Calculated properties

AlInSr (Ima2) | r2SCAN | absolute value of eQV_zz/h at the indium nucleus: 44.8 MHz | In NQR frequency ν$_{NQR}$ (highest line): 7.40 MHz | electric field gradient V$_{zz}$ at Al: 0.75 ×10²¹ V/m² | asymmetry parameter η of the Al EFG tensor: 0.42 | absolute value of eQV_zz/h at the aluminum nucleus: 2.65 MHz | Al NQR frequency ν$_{NQR}$ (highest line): 0.771 MHz
PtLa$_2$Ca (R3m) | r2SCAN | free-carrier plasma energy without interband screening: 1.69 eV | lowest bare plasma energy over all polarisations: 1.38 eV | lowest plasmon energy ħω_pl: 10.65 eV | localised surface plasmon Q factor (−ε$_1$/ε$_2$) for 633 nm light: 0.55 | solar absorptivity of the opaque material: 41 % | luminous transmittance T$_{lum}$ for a 10 nm thin film: 42 %
Sr3In4Sn4 (Immm) | r2SCAN | spectral width of the indefinite-permittivity range: 0.00 eV | average interband ε₂ between 800 and 2500 nm: 39
Pd$_5$Te$_7$ (C2/m) | r2SCAN | (ρλ)_max (worst transport axis): 29.1 ×10⁻¹⁶ Ω m²
KAgSbSe3 (P21/m) | r2SCAN+rVV10 | n(K 3p) per atom summed over filled states: 6.0 | occupied K 3p band center relative to the Fermi level: -13.84 eV | n(Ag 4d) per atom summed over filled states: 9.8 | occupied Ag 4d band center relative to the Fermi level: -3.95 eV | n(Sb 5s) per atom summed over filled states: 1.8 | occupied Sb 5s band center relative to the Fermi level: -8.64 eV
NbLiK$_2$O$_4$ (P2$_1$/c) | r2SCAN shifted to the HSE06 gap | refractive index for 589 nm light polarised at an angle of 37° to the a-axis: 1.74 | n at 589 nm along the indicatrix axis 35° from the crystallographic c axis: 1.75 | index of refraction along b at a wavelength of 589 nm: 1.76
Hf$_2$ON$_2$ (P1) | r2SCAN shifted to the HSE06 gap | direct absorption edge (α = 1 μm⁻¹): 3.69 eV | theoretical onset–gap separation (E$_{onset}$ − E$_{gap}$): 0.56 eV | direct absorption edge (α = 10 μm⁻¹): 4.23 eV | direct optical absorption coefficient α at λ = 589 nm: 0.00 per μm | photovoltaic efficiency limit of a 0.5 μm film from direct optical transitions: 0.9 %
MgCaBa (Imma) | r2SCAN | C11: 25.5 GPa | C12: 10.3 GPa | C13: 10.4 GPa | C22: 27.3 GPa | C23: 12.6 GPa | C33: 27.7 GPa
VCr$_2$Tl$_2$Se$_6$ (C2/m) | r2SCAN | 6s-projected local density of states at the Fermi level per eV per thallium atom: 0.059 | 6p-projected local density of states at the Fermi level per eV per thallium atom: 0.025 | 3d-projected local density of states at the Fermi level per eV per chromium atom: 0.13 | 3d-projected local density of states at the Fermi level per eV per vanadium atom: 0.95 | 4p-projected local density of states at the Fermi level per eV per selenium atom: 0.29
PtTeICl (P2$_1$/m) | r2SCAN+rVV10 shifted to the HSE06 gap | zero-frequency electronic refractive index: 4.06 | high-frequency dielectric constant: 16.5 | index of refraction n for 589 nm light: 5.10 | Δn(λ → ∞): 0.897 | Δn at 589 nm: 0.576 | direct absorption edge (α = 1 μm⁻¹): 1.16 eV
Hg$_3$CsF$_9$ (P6/mmm) | r2SCAN | R(450 nm): 6 % | R(550 nm): 19 % | R(633 nm): 28 % | R(650 nm): 29 %
spurrite (Ca$_5$Si$_2$O$_{11}$C) | r2SCAN shifted to the HSE06 gap | direct absorption edge (α = 1 μm⁻¹): 6.88 eV | theoretical onset–gap separation (E$_{onset}$ − E$_{gap}$): 0.49 eV | direct absorption edge (α = 10 μm⁻¹): 7.72 eV | direct optical absorption coefficient α at λ = 589 nm: 0.00 per μm | photovoltaic efficiency limit of a 0.5 μm film from direct optical transitions: 0.0 %